Calculated properties

Calculations on the bond scission of adsorbed SiOH that gives OH* and Si* on ruthenium (0001) with rev-vdW-DF2 (remark: not checked against measurements) yield a reaction energy for separately adsorbed reactants and products of 0.78 eV. With optB88-vdW//rev-vdW-DF2, we obtain for the reaction ScCp2* → Sc(Cp)* + (Cp)* on Al/Sc-terminated Al3Sc(111) (remark: this method puts whole depositions too far uphill) a reaction energy for separately adsorbed reactants and products of -0.05 eV. Calculations on the reaction F* + RuO4 → RuO4F* (bound by one of its O in the place of that F) on amorphous Al2O3 with a surface F density of 7.2 nm⁻² (1.11 nm² supercell) with r2SCAN+rVV10 (remark: not checked against measurements; one patch of a glass that a learned potential made; the slab has a lower form) yield an adsorbed-product state energy with respect to the isolated reactants of -0.24 eV. With optB88-vdW//r2SCAN+rVV10, we obtain for the reaction Ge-H* + SnCl4 → Ge-Cl* + SnHCl3 on Ge(100) (2×1) reconstructed surface with every dimer atom capped by one H (1.28 nm² supercell) (remark: not checked against measurements) an adsorbed-product state energy with respect to the isolated reactants of -0.55 eV, a ΔE_rxn (separated reactants → separated products) of -0.15 eV and a byproduct desorption energy, E_des of 0.41 eV.